Fe6IrSi in P4/mmm by r2SCAN -> interband imaginary permittivity ε″ at 0.5 eV 68, interband imaginary permittivity ε″ at 0.75 eV 44, interband imaginary permittivity ε″ at 1 eV 39, interband imaginary permittivity ε″ at 1.25 eV 37, interband imaginary permittivity ε″ at 1.5 eV 29, interband imaginary permittivity ε″ at 2 eV 22
Mo$_{2}$NbGe$_{6}$ in #21 by r2SCAN -> interband imaginary permittivity ε″ at 0.5 eV 21, interband imaginary permittivity ε″ at 0.75 eV 23, interband imaginary permittivity ε″ at 1 eV 20, interband imaginary permittivity ε″ at 1.25 eV 27, interband imaginary permittivity ε″ at 1.5 eV 26, interband imaginary permittivity ε″ at 2 eV 31
LaAg6Zn6 in Immm by r2SCAN -> interband imaginary permittivity ε″ at 0.5 eV 110, interband imaginary permittivity ε″ at 0.75 eV 75, interband imaginary permittivity ε″ at 1 eV 50, interband imaginary permittivity ε″ at 1.25 eV 31, interband imaginary permittivity ε″ at 1.5 eV 25, interband imaginary permittivity ε″ at 2 eV 14
CoAgTe$_{2}$ in #166 by r2SCAN+rVV10 -> interband imaginary permittivity ε″ at 3 eV 12, interband imaginary permittivity ε″ at 5 eV 8.9
YPd14Bi in P4/mmm by r2SCAN -> interband imaginary permittivity ε″ at 3 eV 12, interband imaginary permittivity ε″ at 5 eV 6.0
SrCu4As3 in P4/mmm by r2SCAN -> interband imaginary permittivity ε″ at 0.5 eV 26, interband imaginary permittivity ε″ at 0.75 eV 16, interband imaginary permittivity ε″ at 1 eV 18, interband imaginary permittivity ε″ at 1.25 eV 15, interband imaginary permittivity ε″ at 1.5 eV 9.8, interband imaginary permittivity ε″ at 2 eV 11
Al$_{3}$Au$_{2}$MgCa$_{2}$ in #8 by r2SCAN -> interband imaginary permittivity ε″ at 0.5 eV 60, interband imaginary permittivity ε″ at 0.75 eV 42, interband imaginary permittivity ε″ at 1 eV 26, interband imaginary permittivity ε″ at 1.25 eV 19, interband imaginary permittivity ε″ at 1.5 eV 16, interband imaginary permittivity ε″ at 2 eV 17
Mg3Rh3Ga in Cmmm by r2SCAN -> interband imaginary permittivity ε″ at 0.5 eV 39, interband imaginary permittivity ε″ at 0.75 eV 26, interband imaginary permittivity ε″ at 1 eV 16, interband imaginary permittivity ε″ at 1.25 eV 16, interband imaginary permittivity ε″ at 1.5 eV 18, interband imaginary permittivity ε″ at 2 eV 16
Sr3Ca4Au4 in Immm by r2SCAN -> interband imaginary permittivity ε″ at 0.5 eV 36, interband imaginary permittivity ε″ at 0.75 eV 37, interband imaginary permittivity ε″ at 1 eV 27, interband imaginary permittivity ε″ at 1.25 eV 24, interband imaginary permittivity ε″ at 1.5 eV 21, interband imaginary permittivity ε″ at 2 eV 9.3
AlAgSc$_{2}$ in #225 by r2SCAN -> interband imaginary permittivity ε″ at 0.5 eV 56, interband imaginary permittivity ε″ at 0.75 eV 15, interband imaginary permittivity ε″ at 1 eV 16, interband imaginary permittivity ε″ at 1.25 eV 18, interband imaginary permittivity ε″ at 1.5 eV 19, interband imaginary permittivity ε″ at 2 eV 15
PtV$_{8}$Ta$_{3}$ in #160 by r2SCAN -> interband imaginary permittivity ε″ at 3 eV 19, interband imaginary permittivity ε″ at 5 eV 15
AlTiRu$_{2}$ in #123 by r2SCAN -> interband imaginary permittivity ε″ at 0.5 eV 38, interband imaginary permittivity ε″ at 0.75 eV 12, interband imaginary permittivity ε″ at 1 eV 5.2, interband imaginary permittivity ε″ at 1.25 eV 8.0, interband imaginary permittivity ε″ at 1.5 eV 10, interband imaginary permittivity ε″ at 2 eV 18
Ti2PdAu in P4/mmm by r2SCAN -> interband imaginary permittivity ε″ at 3 eV 11, interband imaginary permittivity ε″ at 5 eV 9.4
RhCa$_{2}$C$_{2}$ in #164 by r2SCAN -> interband imaginary permittivity ε″ at 3 eV 5.0, interband imaginary permittivity ε″ at 5 eV 4.3
Ti2Ni in I4/mcm by r2SCAN -> interband imaginary permittivity ε″ at 0.5 eV 71, interband imaginary permittivity ε″ at 0.75 eV 69, interband imaginary permittivity ε″ at 1 eV 55, interband imaginary permittivity ε″ at 1.25 eV 37, interband imaginary permittivity ε″ at 1.5 eV 30, interband imaginary permittivity ε″ at 2 eV 21
Ti4SiB in P4/mcc by r2SCAN -> interband imaginary permittivity ε″ at 3 eV 15, interband imaginary permittivity ε″ at 5 eV 9.5
Sc4PdAgGa2 in R-3m by r2SCAN -> interband imaginary permittivity ε″ at 0.5 eV 62, interband imaginary permittivity ε″ at 0.75 eV 20, interband imaginary permittivity ε″ at 1 eV 13, interband imaginary permittivity ε″ at 1.25 eV 14, interband imaginary permittivity ε″ at 1.5 eV 13, interband imaginary permittivity ε″ at 2 eV 12
SrIrGe in P63/mmc by r2SCAN -> interband imaginary permittivity ε″ at 3 eV 8.4, interband imaginary permittivity ε″ at 5 eV 4.3
HfPtCu4 in F-43m by r2SCAN -> interband imaginary permittivity ε″ at 3 eV 14, interband imaginary permittivity ε″ at 5 eV 10
ZrTi2AgN in P4/mmm by r2SCAN -> interband imaginary permittivity ε″ at 0.5 eV 33, interband imaginary permittivity ε″ at 0.75 eV 28, interband imaginary permittivity ε″ at 1 eV 31, interband imaginary permittivity ε″ at 1.25 eV 30, interband imaginary permittivity ε″ at 1.5 eV 26, interband imaginary permittivity ε″ at 2 eV 19
MgZnGa in Amm2 by r2SCAN -> interband imaginary permittivity ε″ at 0.5 eV 126, interband imaginary permittivity ε″ at 0.75 eV 58, interband imaginary permittivity ε″ at 1 eV 25, interband imaginary permittivity ε″ at 1.25 eV 26, interband imaginary permittivity ε″ at 1.5 eV 36, interband imaginary permittivity ε″ at 2 eV 25
BaAgBi2 in P4/nmm by r2SCAN+rVV10 -> interband imaginary permittivity ε″ at 0.5 eV 56, interband imaginary permittivity ε″ at 0.75 eV 20, interband imaginary permittivity ε″ at 1 eV 5.6, interband imaginary permittivity ε″ at 1.25 eV 3.5, interband imaginary permittivity ε″ at 1.5 eV 3.1, interband imaginary permittivity ε″ at 2 eV 3.0
AlMo$_{2}$C in #160 by r2SCAN -> interband imaginary permittivity ε″ at 0.5 eV 21, interband imaginary permittivity ε″ at 0.75 eV 15, interband imaginary permittivity ε″ at 1 eV 23, interband imaginary permittivity ε″ at 1.25 eV 31, interband imaginary permittivity ε″ at 1.5 eV 24, interband imaginary permittivity ε″ at 2 eV 16
Ir$_{2}$TiSc in #123 by r2SCAN -> interband imaginary permittivity ε″ at 0.5 eV 13, interband imaginary permittivity ε″ at 0.75 eV 17, interband imaginary permittivity ε″ at 1 eV 17, interband imaginary permittivity ε″ at 1.25 eV 20, interband imaginary permittivity ε″ at 1.5 eV 23, interband imaginary permittivity ε″ at 2 eV 28
GaPd$_{2}$Ba$_{2}$ in #71 by r2SCAN -> interband imaginary permittivity ε″ at 3 eV 8.3, interband imaginary permittivity ε″ at 5 eV 4.7
Sn$_{4}$PtRh$_{3}$Ca$_{2}$ in #115 by r2SCAN -> interband imaginary permittivity ε″ at 3 eV 8.2, interband imaginary permittivity ε″ at 5 eV 5.8
IrSrAs$_{2}$ in #63 by r2SCAN -> interband imaginary permittivity ε″ at 0.5 eV 56, interband imaginary permittivity ε″ at 0.75 eV 30, interband imaginary permittivity ε″ at 1 eV 20, interband imaginary permittivity ε″ at 1.25 eV 15, interband imaginary permittivity ε″ at 1.5 eV 13, interband imaginary permittivity ε″ at 2 eV 11
SrPtCu2 in R3m by r2SCAN -> interband imaginary permittivity ε″ at 3 eV 7.0, interband imaginary permittivity ε″ at 5 eV 4.5
Au$_{2}$AgMg in #119 by r2SCAN -> interband imaginary permittivity ε″ at 0.5 eV 37, interband imaginary permittivity ε″ at 0.75 eV 26, interband imaginary permittivity ε″ at 1 eV 13, interband imaginary permittivity ε″ at 1.25 eV 11, interband imaginary permittivity ε″ at 1.5 eV 15, interband imaginary permittivity ε″ at 2 eV 4.9
RhRuSr$_{2}$Ge$_{2}$ in #115 by r2SCAN -> interband imaginary permittivity ε″ at 0.5 eV 1.3, interband imaginary permittivity ε″ at 0.75 eV 6.8, interband imaginary permittivity ε″ at 1 eV 27, interband imaginary permittivity ε″ at 1.25 eV 24, interband imaginary permittivity ε″ at 1.5 eV 19, interband imaginary permittivity ε″ at 2 eV 13
ZnRh$_{3}$Ni$_{4}$ in #139 by r2SCAN -> interband imaginary permittivity ε″ at 3 eV 13, interband imaginary permittivity ε″ at 5 eV 5.1
HgAsP in #8 by r2SCAN+rVV10 -> interband imaginary permittivity ε″ at 3 eV 11, interband imaginary permittivity ε″ at 5 eV 12